monoclinic Re2Sb4O13 (#14)
functional: r²SCAN+rVV10
magnetic moment per atom: 0.00 μB per atom

monoclinic NbS2Cl2 (#12)
functional: vdW-DF-cx
magnetic moment per atom: 0.00 μB per atom

orthorhombic NaBeH3 (#19)
functional: HSE06 hybrid DFT
magnetic moment per atom: 0.00 μB per atom

orthorhombic aluminum oxide hydroxide (#31)
functional: DFT (PBEsol)
magnetic moment per atom: 0.00 μB per atom

tetragonal ThSbN (#129)
functional: r²SCAN+rVV10
magnetic moment per atom: 0.00 μB per atom

Cu2ZrBr6 (R-3)
functional: r²SCAN+D4
magnetic moment per atom: 0.00 μB per atom

MgHF (C2/m)
functional: HSE06 hybrid DFT
magnetic moment per atom: 0.00 μB per atom

rhombohedral LaScN2 (#166)
functional: r2SCAN meta-GGA
magnetic moment per atom: 0.00 μB per atom

monoclinic RbAuP (#12)
functional: r²SCAN+rVV10
magnetic moment per atom: 0.00 μB per atom

Na2MgP (P4/nmm)
functional: r2SCAN meta-GGA
magnetic moment per atom: 0.00 μB per atom

tetragonal BaPd2P2 (#123)
functional: r2SCAN meta-GGA
magnetic moment per atom: 0.00 μB per atom

triclinic Hf3Cl10 (#2)
functional: r²SCAN+rVV10
magnetic moment per atom: 0.00 μB per atom

Sc2Hf2O7 (Amm2)
functional: r2SCAN meta-GGA
magnetic moment per atom: 0.00 μB per atom

NaSnI3 (Imm2)
functional: r²SCAN+rVV10
magnetic moment per atom: 0.00 μB per atom

monoclinic Ca2P2Se6 (#14)
functional: r2SCAN meta-GGA
magnetic moment per atom: 0.00 μB per atom

tetragonal ErB2C2 (#127)
functional: r2SCAN meta-GGA
remark: 4f moments left out
magnetic moment per atom: 0.00 μB per atom

tetragonal RaSrZr2O6 (#123)
functional: r²SCAN+rVV10
magnetic moment per atom: 0.00 μB per atom

monoclinic Pb2ThSi2O8 (#12)
functional: r²SCAN+rVV10
magnetic moment per atom: 0.00 μB per atom

cubic Sr2RuH6 (#225)
functional: r²SCAN+rVV10
magnetic moment per atom: 0.00 μB per atom

orthorhombic Ra2Ba4O (#21)
functional: DFT (PBEsol)
magnetic moment per atom: 0.00 μB per atom

B2O3 (P32)
functional: DFT (PBEsol)
magnetic moment per atom: 0.00 μB per atom

RbYBr4 (Cmc21)
functional: r2SCAN meta-GGA
magnetic moment per atom: 0.00 μB per atom

tetragonal Sc2Hf5Ir3 (#127)
functional: r2SCAN meta-GGA
magnetic moment per atom: 0.00 μB per atom

tetragonal Ba2BrF2 (#129)
functional: optB86b-vdW
magnetic moment per atom: 0.00 μB per atom

trigonal LaY4Co4 (#164)
functional: DFT (PBEsol)
remark: the magnetic order is undecided
magnetic moment per atom: 0.12 μB per atom

trigonal Li3Bi2ScS6 (#164)
functional: r2SCAN meta-GGA
magnetic moment per atom: 0.00 μB per atom

monoclinic GeB2O3(OH)2 (#8)
functional: r2SCAN meta-GGA
magnetic moment per atom: 0.00 μB per atom

tetragonal CsSn2I4Br (#140)
functional: r²SCAN+rVV10
magnetic moment per atom: 0.00 μB per atom

WOSeCl6 (C2)
functional: r²SCAN+rVV10
magnetic moment per atom: 0.00 μB per atom

orthorhombic CsBeCl3 (#38)
functional: r²SCAN+rVV10
magnetic moment per atom: 0.00 μB per atom

rhombohedral CdInGaS4 (#160)
functional: HSE06+D3
magnetic moment per atom: 0.00 μB per atom

LiIr(SO4)2 (C2/m)
functional: DFT (PBEsol)
magnetic moment per atom: 0.00 μB per atom